First-principles data

At the PET-OMat-S (machine-learned potential) level, Mg2CdZnO4 [P3m1, #156] (-2% (11-20) biaxial strain) shows a lowest optical phonon frequency at Γ (imaginary shown as negative) of 57.83 cm^-1.
According to PET-OMAD-S (machine-learned potential), Ga2Al3BSb6 [P3m1, #156] has a lowest optical phonon frequency at Γ (imaginary shown as negative) of 28.95 cm^-1.
According to PET-MAD-S 1.6 (machine-learned potential), CuAsN2 [I-42d, #122] has a lowest optical phonon frequency at Γ (imaginary shown as negative) of 107.2 cm^-1.
According to DFT-r2SCAN, CdHgSSe [R3m] (-1.5% uniaxial strain along [0001], other dimensions held) has a lowest optical phonon frequency at Γ (imaginary shown as negative) of 23.37 cm^-1.